| formula | system | functional | energy of mixing from TiPtSe3Te and TiPtS3Te as such sheets [meV/atom] |
|---|---|---|---|
| Pt1 S1 Se2 Te1 Ti1 | 2D form | PET-MAD-S 1.6 (machine-learned potential) | 2.503 |